Simulation summary

Compound; Space group; Case; Method; Remark; Result
tetragonal MgScHfFe (1 1 0); P4mm; 8.6 Å thick; DFT (PBEsol); -; surface energy 1.42 J/m²
tetragonal FrK2NbO4 (1 0 0); I-42m; 16.2 Å thick; DFT-LDA; -; calculated band gap 2.85 eV
orthorhombic Cd6SSe2Te3; C222; antimony atom occupying a selenium lattice site, substitution level 1/4; DD-r2SCANH; doubtful; net spin moment of the cell 1 μB
monoclinic In4Se3S2; C2/m; -; MACE-MPA-0 (machine-learned potential); -; bulk modulus 38 GPa
Ni3Cu; R-3m; (11-20) surface, 7.4 Å film; DFT (PBEsol); -; net magnetic moment 0.46 μB per atom
tetragonal MnFeGa; I4mm; neutral antisite manganese on the gallium sublattice, 27 atoms per supercell; DFT (PBEsol); doubtful; largest spin moment on one atom 2.576 μB
Y2ZnIn; -; thin film exposing the (110) face, ca. 10 Å thick, outermost indium exchanged for tin; HSE06 hybrid DFT; -; density of states within about 0.2 eV of the Fermi level 0.370 states/eV per atom
Nb3WSe8; -; neutral Se vacancy (site 3 of 4) in a sheet, 36-atom cell, from the pure elements; HSE06 hybrid DFT; doubtful: it includes the strain energy of another functional's geometry; formation energy 1.93 eV
Co4Pt5Zn; P4/mmm; Fe substituting for Pt (site 1 of 3), 10% Fe; DFT (PBEsol); -; "lattice constant a 2.678 Å; lattice constant c 18.09 Å; mean distance from the doped site to its 12 nearest neighbours 2.598 Å; change in volume per atom -1.429 %"
monoclinic Zr6N5O; C2/m; -; r2SCAN meta-GGA; -; shortest distance between two atoms 2.205 Å
Li2O; Pnma; (001) surface, 5.8 Å film; r2SCAN meta-GGA; -; electron affinity 0.91 eV
orthorhombic Cu2ZnGeS4; -; silver atom occupying a copper lattice site, substitution level 1/8; r2SCAN meta-GGA; -; "lattice constant a 7.435 Å; lattice constant b 6.540 Å; lattice constant c 6.213 Å; mean distance from the doped site to its 4 nearest neighbours 2.489 Å; change in volume per atom 1.896 %"
Ti3Pd5; P4/mmm; Nb substituting for Pd (next to 9 Pd and 5 Ti), 1 in 20; DFT (PBEsol); -; density of states within about 0.4 eV of the Fermi level 0.863 states/eV per atom
Zn2GeO4; I41/amd; In substituting for Ge, 1 in 4; r2SCAN meta-GGA; -; substitution energy 2.23 eV
orthorhombic Pd3Ge (0 1 0); Pnma; 7.8 Å thick; HISS; -; density of states within about 0.2 eV of the Fermi level 0.305 states/eV per atom
tetragonal Fe7Co (1 0 0); I4/mmm; 7.9 Å thick; HSE06 hybrid DFT; -; "density of states within about 0.2 eV of the Fermi level 0.437 states/eV per atom; spin polarisation near the Fermi level -38.18 %; largest spin moment on one atom 3.223 μB"
rhombohedral PbTa2V2O11; R-3m; -; DFT (PBEsol); -; mean electron effective mass 0.95 electron masses
TaNbNi; Fmmm; (110) surface, 6.3 Å film; DFT (PBEsol); -; density of states within about 0.2 eV of the Fermi level 1.132 states/eV per atom
CdO; -; thin film exposing the (10-10) face, ca. 13 Å thick, outermost oxygen exchanged for selenium; HSE06 hybrid DFT; -; calculated band gap 0.00 eV
Mg5Pd6Sn; P2/m; (001) surface, 19.9 Å film; r2SCAN meta-GGA; -; "mean distance to the nearest neighbour 2.717 Å; distance between the film's outermost nuclei 17.99 Å; shortest distance between two atoms 2.629 Å"
orthorhombic Ba2SrAu3In9; Fmm2; -; rMS-RPBEl; -; calculated band gap 0.00 eV
Sr2MgIn7; P-4m2; neutral C interstitial, 30-atom cell; r2SCAN meta-GGA; -; largest shift of a host atom 0.397 Å
orthorhombic HfZrAu10Ag4; Cmmm; -; r2SCAN meta-GGA; -; density of states within about 0.4 eV of the Fermi level 0.338 states/eV per atom
rhombohedral Ba3Y4O9; R3; potassium atom occupying an yttrium lattice site (site 2 of 4), substitution level 1/8; DFT (PBEsol); -; "lattice constant a 6.101 Å; lattice constant c 25.48 Å; mean distance from the doped site to its 6 nearest neighbours 2.703 Å; change in volume per atom 2.842 %"